Simulation summary

## Cu$_{2}$ZnSnS$_{4}$ (copper zinc tin sulfide) in I$\bar{4}$2m, uniaxial [100] strain of +2.25%
DFT-PBEsol results
theoretical band gap E$_{g}$: 0.00 eV

## Sc-Y-In-Ga compound ScYInGa in P4mm
DFT-PBEsol results
theoretical band gap E$_{g}$: 0.00 eV

## CaLu$_{2}$O$_{4}$ (calcium lutetium oxide) in Cmcm
OFR2 results
theoretical band gap E$_{g}$: 3.00 eV

## CuPb$_{2}$As$_{3}$ (copper lead arsenide) in Cc
SG4 results
theoretical band gap E$_{g}$: 0.00 eV

## Y-Au-Ag compound Y$_{2}$AuAg in Fm$\bar{3}$m
DFT-HSE06 results
theoretical band gap E$_{g}$: 0.00 eV

## Hf$_{2}$SiO in P6$_{3}$/mmc
DFT-HSE06 results
theoretical band gap E$_{g}$: 0.00 eV

## ordered MgGe$_{0.5}$Si$_{0.5}$N$_{2}$ in I$\bar{4}$
r2SCAN+D3(BJ) results
theoretical band gap E$_{g}$: 4.09 eV

## ZrTi5C6 in P-3m1
HSEsol results
theoretical band gap E$_{g}$: 0.00 eV

## calcite-type CdCO$_{3}$, external pressure of 4.5 GPa
M08-HX results
theoretical band gap E$_{g}$: 8.33 eV

## InAl$_{2}$PAs$_{2}$ in I$\bar{4}$m2, uniaxial [110] strain of -1%
DFT-PBEsol results
theoretical band gap E$_{g}$: 1.14 eV

## GaAl4AsSb4 in R3m, -1.5% biaxial strain in the (0001) plane
DFT-HSE06 results
theoretical band gap E$_{g}$: 0.53 eV

## Mg3Ni2Cu in Cmmm
WC results
theoretical band gap E$_{g}$: 0.00 eV